Al4TeSe2S (P3m1) | SevenNet-l3i5+D3(BJ) (machine-learned potential) | mean atomic volume: 25.7 A^3/atom